Task: estimate the r²SCAN result for Cu5Au [C2/m].
Answer: ΔE_f -0.01 eV atom⁻¹